Calculated properties

Task: estimate the GGA-PBEsol result for H diffusion along the Σ7 (321)[-111] symmetric tilt grain boundary in fcc Rh (remark: the same calculation in r2SCAN missed its lab check).
Answer: [-111] diffusion activation energy, migration plus any defect formation 0.18 eV, [1-45] diffusion activation energy, migration plus any defect formation 0.30 eV, activation energy difference relative to bulk diffusion, along the easiest direction -0.31 eV and activation energy in the easiest direction minus the bulk value, plus the segregation energy -0.56 eV

Q: What does rev-vdW-DF2 give for cleavage of chlorine from surface-bound Si2Cl6, with SiCl2SiCl3 and Cl both staying adsorbed, on NiSi2(111) terminated by silicon (remark: not checked against measurements)?
A: The reaction energy relative to isolated adsorbed species, without coadsorbate interactions is -1.06 eV.

Task: estimate the scalar-relativistic CCSD(T) result for an isolated pair of neutral Cl and Sc atoms (lowest electronic state found, relative to the separate atoms) (remark: not checked against measurements).
Answer: E_int at R = 0.45 Å 1075.5 eV, E_int at R = 0.5 Å 810.3 eV, E_int at R = 0.6 Å 490.0 eV, E_int at R = 0.7 Å 315.7 eV, E_int at R = 0.8 Å 199.6 eV and E_int at R = 0.9 Å 124.5 eV

Q: What does r2SCAN ΔSCF on r2SCAN+rVV10 geometries give for a Cl atom (bonded to O and Zn of the surface) of reacted Cl2 (split into Cl (on Zn) and Cl (on O and Zn)) on clean amorphous InGaZnO4 (θ = 0.86 nm⁻²) (remark: its lab check passed, but had no case like this; one small patch, and a learned potential made the glass; other products may be lower; less sure, as electrons probably drifted into a level that the hole pulls down)?
A: The Cl 2p3/2 core-electron binding energy (CEBE) from the adsorbate-free substrate's vacuum level on a scale anchored to one measured line is 206.96 eV.

Task: estimate the r2SCAN+rVV10 result for one CO2 molecule in amorphous hydrogenated silicon carbide (a-SiC:H) containing 42 at.% hydrogen (Si40C44H60 model) (static structure, most stable location in one simulation box, center-to-nearest-atom distance in undisturbed glass: 1.94 Å, shortest contact: C···H 2.09 Å) (remark: the glass is a bond-switching model; for the intact gas, which may also react with the glass).
Answer: Bader charge q_mol of the molecule -0.07 e, maximum bond length in the molecule 1.168 Å, largest atomic displacement u_max (glass atoms only) 0.32 Å and strain energy E_strain of the host glass 0.21 eV

Task: estimate the r2SCAN+rVV10 result for α-PbO2-structured TiO2 with 1 Hf replacing Ti for every 8 formula units (no external stress) (remark: this method missed its lab check; these methods wrongly put other TiO2 phases below rutile; the α-PbO2-type cell's phonons weren't tested).
Answer: energy relative to rutile -41.4 meV per formula unit

Q: What does harmonic transition-state theory on RPBE//rev-vdW-DF2 give for *MoOCl4 → *MoCl4 + *O on Mo(321) predosed with oxygen to 10.8 atoms nm⁻² (surface cell area 1.11 nm²) (remark: the layer rearranges into a higher form than its reference, and a lower one may exist; it may split as it lands; the barrier may be far too high, as the top wasn't joined to the reactant; no saddle, as the path falls straight to the products; may be too fast, as any rise to the separated fragments isn't counted)?
A: The log10 of the rate constant of the forward reaction in s⁻¹ at 200 °C is 6.7, the log10 of the rate constant of the forward reaction in s⁻¹ at 300 °C is 7.7 and the log10 of the rate constant of the forward reaction in s⁻¹ at 400 °C is 8.4.

Q: What does ωB97M-V//r2SCAN+rVV10 give for the reaction Si-H* + BCl3 → Si-BCl2* + HCl (ligand exchange on a hydrogen-ended surface) on Si(100)-2×1 with both atoms of every dimer capped by a single H (1.18 nm² surface cell) (remark: not checked against measurements)?
A: The binding energy before reaction (negative if bound) is -0.33 eV, the overall reaction energy, from separated reactants to separated products is 0.55 eV, the ΔE_rxn from the separated reactants to the adsorbed products, prior to desorption is 0.35 eV and the desorption energy of the volatile product is 0.20 eV.

Q: What does HSE give for the F interstitial neighboring the H interstitial in monoclinic zirconium oxide (charge +1, spin 1/2, about C1 symmetry, nucleus: Zr with 7 O at 2.06 to 2.33 Å and 1 F at 2.25 Å, 2.23 Å from the atom with the most spin) (remark: the isotropic part is numerically unsure by about 3 MHz; the isotropic part lacks core polarization)?
A: The A(⁹¹Zr) principal value (smallest in magnitude) is 1.27 MHz, the A(⁹¹Zr) principal value (middle in magnitude) is 4.94 MHz and the ⁹¹Zr principal hyperfine coupling constant of largest magnitude is 5.55 MHz.

Task: estimate the transition-state theory with Eckart tunneling on PW6B95-D3(BJ)//ωB97X-D3(BJ) result for the gas-phase reaction Hf(MeCp)2(CH3)2 + B(OH)(OSiH3)2 → Hf(OB(OSiH3)2)(MeCp)2(CH3) + CH4 (second reactant: a molecular model of boron's hydroxyl; surface modeled: silica) (remark: not checked against measurements).
Answer: log₁₀ of the second-order rate constant (cm³ molecule⁻¹ s⁻¹) in the infinite-pressure limit at 100 °C -19.6, log₁₀ of the second-order rate constant (cm³ molecule⁻¹ s⁻¹) in the infinite-pressure limit at 200 °C -19.2, log₁₀ of the second-order rate constant (cm³ molecule⁻¹ s⁻¹) in the infinite-pressure limit at 300 °C -18.9 and log₁₀ of the second-order rate constant (cm³ molecule⁻¹ s⁻¹) in the infinite-pressure limit at 400 °C -18.7

Task: estimate the transition-state theory on r2SCAN+rVV10 result for tetrakis(tert-butoxo)hafnium adsorbed on a full inhibitor layer of butylphosphonic acid (bound by BuPO3H2 → PC4H10O3* + ½ H2; 5.4 per nm²), less one molecule per cell, on bare (111) face of copper (1.48 nm² supercell) (remark: not checked against measurements; the reference layer relaxed to a lower form; with estimated vibrations).
Answer: lg(k_des/s⁻¹), molecular desorption, T = 150 °C 12.9

Task: estimate the CCSD(T)//ωB97X-D3(BJ) result for cleavage of the RhH–PF3 bond in gas-phase RhH(PF3) (remark: not checked against measurements).
Answer: BDE(0 K) 2.24 eV